| crystal | space group | case | theory | remark | principal ⁶⁹Ga hyperfine value (smallest in size) [MHz] | principal ⁶⁹Ga hyperfine value (middle in size) [MHz] | principal ⁶⁹Ga hyperfine value (largest in size) [MHz] |
|---|---|---|---|---|---|---|---|
| wurtzite GaN | P63mc | As on N's site next to a vacancy of Ga, charge -2, spin 1/2, about Cs symmetry, nucleus: Ga with 4 N at 1.87 to 2.00 Å, 3.93 Å from the atom with the most spin, mean of 2 alike | HSE06 | the isotropic part lacks core polarization | -14.3 | -17.2 | -18.2 |
| zinc-blende GaP | F-43m | vacancy of Ga next to a vacancy of P, charge -1, spin 1/2, about Cs symmetry, nucleus: Ga with 4 P at 2.36 to 2.38 Å, 3.71 Å from the atom with the most spin, mean of 2 alike | HSE06 | this charge is never the stable one; the isotropic part lacks core polarization | 27.2 | 27.7 | 33.7 |